DFT results

1. the reaction Ru(CH2CHCHCH2)(PhEt)* → Ru(CH2CHCHCH)(PhEt)* + H* on Ru(10-15) precovered with 5.9 NH per nm², 1.69 nm² cell, PhEt: ethylbenzene: harmonic transition-state theory on rev-vdW-DF2 (remark: this method missed its lab check on clean surfaces' barriers; the layer rearranges into a higher form than its reference, and a lower one may exist; the search may have missed a lower arrangement of the layer; may be too fast, as any rise to the separated fragments isn't counted) log10 kf(200 °C) in s⁻¹ 6.1, log10 kf(300 °C) in s⁻¹ 7.3, log10 kf(400 °C) in s⁻¹ 8.1, base-10 logarithm of the reaction probability per incident gas molecule at 300 °C, if not blocked by the layer 0.0
2. reaction Al(EtCp)Cl* → Al(EtCp)* + Cl* on Al/Ru-terminated RuAl(110): harmonic transition-state theory on rev-vdW-DF2 (remark: this method missed its lab check on barriers; an adsorbate's ring lies on the surface, and has nearly left its metal) log10 kf(200 °C) in s⁻¹ 7.4, log10 kf(300 °C) in s⁻¹ 8.3, log10 kf(400 °C) in s⁻¹ 8.9
3. reaction MoCp2* → Mo(Cp)* + (Cp)* on Mo(321): harmonic transition-state theory on r2SCAN+rVV10//rev-vdW-DF2 (remark: the same calculation in rev-vdW-DF2 missed its lab check on barriers; an adsorbate's ring lies on the surface, and has nearly left its metal; the barrier may be too low, as DFT didn't follow the whole path) log10 kf(200 °C) in s⁻¹ 10.4, log10 kf(300 °C) in s⁻¹ 10.8, log10 kf(400 °C) in s⁻¹ 11.2
4. reaction NiCp(NO)* → Ni(Cp)* + NO* on Al/Ni-terminated NiAl(110) precovered with 3.0 (Cp) per nm², lateral cell area: 1.64 nm²: harmonic transition-state theory on RPBE//rev-vdW-DF2 (remark: may be too fast, as any rise to the separated fragments isn't counted; the reactant is unbound in this method, so this means little) log10 kf(200 °C) in s⁻¹ 4.6, log10 kf(300 °C) in s⁻¹ 6.1, log10 kf(400 °C) in s⁻¹ 7.1
5. SiH₃Cl* → SiH₂Cl* + H* on Si-terminated C54-TiSi₂(111) with preadsorbed CH₃CH(CH₃)O at 4.4 nm⁻², lateral cell area: 1.36 nm²: harmonic transition-state theory on r2SCAN+rVV10//rev-vdW-DF2 (remark: the same calculation in rev-vdW-DF2 missed its lab check on clean surfaces' barriers; the surface itself rearranges; the layer rearranges into a lower form than its reference; an adsorbed state may be short-lived; the layer has a lower arrangement that the search missed; counts from the reactant's rearranged layer; the top may be too high, as its layer is in a higher form than the reactant's; the search may have missed a lower arrangement of the layer) log10 kf(200 °C) in s⁻¹ 6.8, log10 kf(300 °C) in s⁻¹ 7.4, log10 kf(400 °C) in s⁻¹ 7.9
6. HCOOH* dissociation to HCO* + OH* on Ir(211) with 1.6 acac/nm² preadsorbed, 1.82 nm² cell, acac: acetylacetonate: harmonic transition-state theory on rev-vdW-DF2 (remark: this method missed its lab check on clean surfaces' barriers; the layer rearranges into a lower form than its reference; the layer has a lower arrangement that the search missed; counts from the reactant's rearranged layer; the top may be too high, as its layer is in a higher form than the reactant's; the search may have missed a lower arrangement of the layer) log10 kf(200 °C) in s⁻¹ 5.2, log10 kf(300 °C) in s⁻¹ 6.3, log10 kf(400 °C) in s⁻¹ 7.1
7. the reaction CCHC* → CHC* + C* on Rh(111) precovered with 4.0 C per nm², 1.01 nm² cell: harmonic transition-state theory on r2SCAN+rVV10//rev-vdW-DF2 (remark: the same calculation in rev-vdW-DF2 missed its lab check on clean surfaces' barriers; the layer rearranges into a higher form than its reference, and a lower one may exist; the slab's lower magnetic state isn't used) log10 kf(200 °C) in s⁻¹ -1.3, log10 kf(300 °C) in s⁻¹ 1.3, log10 kf(400 °C) in s⁻¹ 3.2, common logarithm of the rate constant of the back reaction in s⁻¹ per site, at 300 °C and unit coverages 4.4
8. elementary step CH₃CH(CH₃)NC(CH₂)NC(CH₂)CH₃* → CH₃C(CH₂)NC(CH₂)NC(CH₃)CH₃* + H* on the Al/Cu-terminated η2-CuAl(001) surface, with cell axes ordered b < c < a: harmonic transition-state theory on optB88-vdW//rev-vdW-DF2 (remark: the same calculation in rev-vdW-DF2 missed its lab check on barriers) log10 kf(200 °C) in s⁻¹ 0.7, log10 kf(300 °C) in s⁻¹ 2.9, log10 kf(400 °C) in s⁻¹ 4.4, common logarithm of the rate constant of the back reaction in s⁻¹ per site, at 300 °C and unit coverages 7.0
9. reaction Hf(N(CH3)2)3(NH3)(Cp)* → Hf(N(CH3)2)3(Cp)* + NH3* on Hf/N-terminated HfN(100): harmonic transition-state theory on optB88-vdW//rev-vdW-DF2 (remark: the same calculation in rev-vdW-DF2 missed its lab check on barriers) log10 kf(200 °C) in s⁻¹ 11.2, log10 kf(300 °C) in s⁻¹ 11.5, log10 kf(400 °C) in s⁻¹ 11.7, common logarithm of the rate constant of the back reaction in s⁻¹ per site, at 300 °C and unit coverages 6.5
10. reaction Mo((CH3)3CN)2(N(CH3)2)2* → Mo((CH3)3CN)(N(CH3)2)2* + (CH3)3CN* on Mo/Si-terminated tetragonal MoSi2(110): harmonic transition-state theory on RPBE//rev-vdW-DF2 (remark: the reactant is unbound in this method, so this means little) log10 kf(200 °C) in s⁻¹ 6.6, log10 kf(300 °C) in s⁻¹ 7.6, log10 kf(400 °C) in s⁻¹ 8.3